cubic Au1 Cu2 In1 in F-43m (at 16 gigapascals) was studied in r2SCAN+D3(BJ), where its near-Fermi-level density of states (DOS, window half-width ≈ 0.2 eV) equals 0.234 states/eV per atom and its average vF equals 13.94 10⁵ m/s.
tetragonal Eu2 Se3 Zn1 in I4/mmm was studied in r2SCAN (remark: doubtful), where its near-Fermi-level density of states (DOS, window half-width ≈ 0.2 eV) equals 0.934 states/eV per atom and its spin polarisation of the electronic states near the Fermi level equals 88.80 %.